Simulation summary

optB86b-vdW predicts that a neutral copper-on-gold antisite defect in Au-Cu compound AuCu7 in Fm-3m (simulation box of 32 atoms) has an average DOS within approximately ±0.4 eV of the Fermi level of 0.312 states/eV per atom. hybrid DFT (HSE06) gives a neutral Te vacancy (site 2 of 3) in Ti5Te8 in C2/m (26-atom cell) an average DOS within approximately ±0.4 eV of the Fermi level of 0.470 states/eV per atom.